First-principles data

r2SCAN+rVV10 run on Bi2O(SeO3)2 [P42/ncm] finished: cell volume per atom = 14.2 A^3/atom
r²SCAN run on Sc4SbSeBr4 [P2/m] finished: mass per unit volume = 4.40 g/cc, decomposition energy (negative if stable) = 20 meV/atom, cohesive energy Ec = 4.31 eV/atom, electronic density of states at the Fermi level N(EF) = 0.49 per eV per atom